Formula  Case  Theory  Remark  Site-projected s spin magnetisation (PAW sphere) [electrons]  p-orbital spin population in the atom's PAW sphere [electrons]  d contribution to the atomic spin moment inside the PAW sphere [electrons]
InGaZnO4 (amorphous, low density, 5.24 g/cm³)  In atom (neighbours O at 2.10, 2.10, 2.16 and 2.60 Å; nearest metal Zn at 2.91 Å; 2.24 Å from the defect) with the most spin in its sphere at an O vacancy (charge +1; the missing O was bonded to 1 In and 2 Zn; nearest metals Zn at 1.7 Å, In at 2.2 Å, Zn at 2.3 Å, Zn at 3.7 Å and In at 4.0 Å)  HSE06 on r2SCAN geometries  a learned potential made the glass; this form is never the stable one in HSE06  0.114  0.080  0.009
non-crystalline In–Ga–Zn oxide with [In]:[Ga]:[Zn] = 1:1:4  Zn atom (neighbours O at 1.95, 1.97 and 2.01 Å; nearest metal Zn at 3.08 Å; 1.95 Å from the defect) with the most spin in its sphere at an O vacancy (charge +1; the missing O was bonded to 3 Zn; nearest metals Zn at 1.9 Å, Zn at 1.9 Å, Zn at 2.5 Å, Zn at 3.0 Å and Zn at 3.0 Å)  r²SCAN  a learned potential made the glass; it may ionize in a larger cell; this form is never the stable one in HSE06  0.060  0.042  0.003